amorphous SiO2 with 4.1 OH per nm², reaction [C2H3O2]* + RuCp2 → C5H5* + [C2H3O2]Ru(C5H5) (RuCp2 = bis(cyclopentadienyl)ruthenium) at a full inhibitor layer of acetic acid (bound by AcOH + OH* → C2H3O2* + H2O; 3.4 per nm²), 1.45 nm² cell by HSE06-D3(BJ)//r2SCAN+rVV10 (remark: not checked against measurements; from a constrained structure, not a true saddle; one patch of a glass that a learned potential made; the slab has a lower form) → transition-state energy (relative to the separated reactants) 3.49 eV, activation barrier (from the adsorbed state) 4.19 eV